Simulation summary

Mn₂Fe₂PtNi₅ (P4mm), uniaxial strain ∥ [001]: -0.5% / RPBE / DOS within ~0.2 eV of EF 0.985 states/eV per atom / spin polarization near the Fermi level -48.13 % / largest single-site spin moment (m_max) 3.468 Bohr magnetons
MoCo₂Ni (Pmm2), with the lattice vectors of MnCo₂Ni / DFT (PBEsol) / DOS within ~0.2 eV of EF 1.150 states/eV per atom / mean Fermi speed 2.540 10⁵ m/s / spin polarization near the Fermi level -21.17 % / largest single-site spin moment (m_max) 1.107 Bohr magnetons
Ru (Im-3m) / revPBE / DOS within ~0.2 eV of EF 2.047 states/eV per atom
niobium mononitride (P6₃mc) / revTPSS / DOS within ~0.2 eV of EF 0.287 states/eV per atom / mean Fermi speed 3.251 10⁵ m/s
Ti6BSi2 (P-62m), -0.8% biaxial strain in the (0001) plane / r2SCAN meta-GGA / DOS within ~0.2 eV of EF 0.582 states/eV per atom / elastic strain energy 1.879 meV per atom / average in-plane stress (tensile positive) -2.607 GPa
IrPb (Pm-3m) / DFT-LDA / DOS within ~0.2 eV of EF 1.390 states/eV per atom / mean Fermi speed 3.463 10⁵ m/s
Ba₂CdTeS₆ (I4/m), under an applied pressure of 4.5 GPa / DFT-LDA / DOS within ~0.2 eV of EF 0.232 states/eV per atom
RuMnS4 (Cmmm) / DFT-LDA (remark: not the ground state) / DOS within ~0.2 eV of EF 0.873 states/eV per atom / spin polarization near the Fermi level -20.39 % / largest single-site spin moment (m_max) 1.459 Bohr magnetons
Ba₂PtAuAs₂ (P-6m2), +1.5% equibiaxial strain in (11-20) / DFT (PBE) / DOS within ~0.2 eV of EF 0.336 states/eV per atom / elastic strain energy 3.129 meV per atom / average in-plane stress (tensile positive) 1.213 GPa
Ni3In2Sb2 (Cm), +1.5% biaxial strain in the (010) plane / r2SCAN meta-GGA / DOS within ~0.2 eV of EF 0.431 states/eV per atom
ThIr₂Si₂ (P4/nmm) / r2SCAN meta-GGA / DOS within ~0.2 eV of EF 0.468 states/eV per atom
cobalt(II) selenide (P6₃/mmc), uniaxial strain ∥ [0001]: +0.5% / PBE+rVV10L / DOS within ~0.2 eV of EF 0.924 states/eV per atom